First-principles data

Within PET-MAD-S 1.6 (machine-learned potential), B-tantalum pentoxide (+1.5% equibiaxial strain in (010)) is found to have an energy relative to the unstrained cell of 4.287 meV/atom and a mean in-plane stress, positive in tension of 3.797 GPa. MgZnO2 (R-3m) (+1.2% biaxial strain in the (0001) plane) was studied in CHGNet 0.3.0 (machine-learned potential), where its energy relative to the unstrained cell equals 2.525 meV/atom and its mean in-plane stress, positive in tension equals 3.319 GPa. Within PET-OMat-S (machine-learned potential), tetragonal La4310 (+0.8% equibiaxial strain in (001)) is found to have an energy relative to the unstrained cell of 1.454 meV/atom and a mean in-plane stress, positive in tension of 2.309 GPa. Within LAK, VTa2N3 (P-6, No. 174) (-1.5% equibiaxial strain in (0001)) is found to have an energy relative to the unstrained cell of 10.21 meV/atom and a mean in-plane stress, positive in tension of -10.34 GPa.